{"compound": "MgCu5Ge2", "space_group": "P4/mmm", "method": "DFT (r2SCAN)", "remark": "metallic, and in good metals electrons carry most of the heat", "K/μ": 4.37, "longitudinal sound velocity v_L [km/s]": 4.35, "shear wave velocity [km/s]": 1.82, "Debye sound velocity v_D [km/s]": 2.06, "Θ_D [K]": 259, "minimum lattice thermal conductivity [W/mK]": 0.79}
{"compound": "Y5CoSb2", "space_group": "Pnma", "method": "r2SCAN+rVV10", "remark": "metallic, and in good metals electrons carry most of the heat", "K/μ": 1.66, "longitudinal sound velocity v_L [km/s]": 4.44, "shear wave velocity [km/s]": 2.57, "Debye sound velocity v_D [km/s]": 2.85, "Θ_D [K]": 285, "minimum lattice thermal conductivity [W/mK]": 0.60}
{"compound": "tetragonal AlHf4Ge", "space_group": "I422", "method": "DFT (r2SCAN)", "remark": "metallic, and in good metals electrons carry most of the heat", "K/μ": 1.52, "longitudinal sound velocity v_L [km/s]": 4.62, "shear wave velocity [km/s]": 2.73, "Debye sound velocity v_D [km/s]": 3.03, "Θ_D [K]": 334, "minimum lattice thermal conductivity [W/mK]": 0.77}
{"compound": "orthorhombic Al2PbS4", "space_group": "Cccm", "method": "DFT (r2SCAN)", "K/μ": 1.74, "longitudinal sound velocity v_L [km/s]": 4.24, "shear wave velocity [km/s]": 2.42, "Debye sound velocity v_D [km/s]": 2.69, "Θ_D [K]": 280, "minimum lattice thermal conductivity [W/mK]": 0.62}
{"compound": "NdAsO4", "space_group": "P21/c", "method": "DFT (r2SCAN)", "K/μ": 2.16, "longitudinal sound velocity v_L [km/s]": 5.63, "shear wave velocity [km/s]": 3.01, "Debye sound velocity v_D [km/s]": 3.37, "Θ_D [K]": 423, "minimum lattice thermal conductivity [W/mK]": 1.2}
{"compound": "cubic AlNi7", "space_group": "Fm-3m", "method": "DFT (r2SCAN)", "remark": "metallic, and in good metals electrons carry most of the heat", "K/μ": 1.99, "longitudinal sound velocity v_L [km/s]": 6.21, "shear wave velocity [km/s]": 3.40, "Debye sound velocity v_D [km/s]": 3.79, "Θ_D [K]": 512, "minimum lattice thermal conductivity [W/mK]": 1.5}
{"compound": "cubic DyPo", "space_group": "Fm-3m", "method": "r2SCAN+rVV10", "remark": "metallic, and in good metals electrons carry most of the heat", "K/μ": 3.89, "longitudinal sound velocity v_L [km/s]": 2.90, "shear wave velocity [km/s]": 1.27, "Debye sound velocity v_D [km/s]": 1.43, "Θ_D [K]": 136, "minimum lattice thermal conductivity [W/mK]": 0.31}
{"compound": "orthorhombic Pd4Y5Si6", "space_group": "Immm", "method": "DFT (r2SCAN)", "remark": "metallic, and in good metals electrons carry most of the heat", "K/μ": 1.72, "longitudinal sound velocity v_L [km/s]": 5.83, "shear wave velocity [km/s]": 3.34, "Debye sound velocity v_D [km/s]": 3.71, "Θ_D [K]": 415, "minimum lattice thermal conductivity [W/mK]": 0.98}
{"compound": "triclinic HfSr4N4", "space_group": "P-1", "method": "DFT (r2SCAN)", "K/μ": 2.22, "longitudinal sound velocity v_L [km/s]": 4.70, "shear wave velocity [km/s]": 2.49, "Debye sound velocity v_D [km/s]": 2.79, "Θ_D [K]": 308, "minimum lattice thermal conductivity [W/mK]": 0.74}
{"compound": "cubic Rh12Ce4Si", "space_group": "Im-3m", "method": "DFT (r2SCAN)", "remark": "metallic, and in good metals electrons carry most of the heat", "K/μ": 5.05, "longitudinal sound velocity v_L [km/s]": 4.64, "shear wave velocity [km/s]": 1.84, "Debye sound velocity v_D [km/s]": 2.08, "Θ_D [K]": 243, "minimum lattice thermal conductivity [W/mK]": 0.71}
{"compound": "triclinic Fe7O8", "space_group": "P-1", "method": "r2SCAN+U", "K/μ": 2.26, "longitudinal sound velocity v_L [km/s]": 6.75, "shear wave velocity [km/s]": 3.56, "Debye sound velocity v_D [km/s]": 3.98, "Θ_D [K]": 541, "minimum lattice thermal conductivity [W/mK]": 1.6}
{"compound": "orthorhombic SnCuCa", "space_group": "Imm2", "method": "DFT (r2SCAN)", "remark": "metallic, and in good metals electrons carry most of the heat", "K/μ": 1.60, "longitudinal sound velocity v_L [km/s]": 4.47, "shear wave velocity [km/s]": 2.61, "Debye sound velocity v_D [km/s]": 2.89, "Θ_D [K]": 307, "minimum lattice thermal conductivity [W/mK]": 0.68}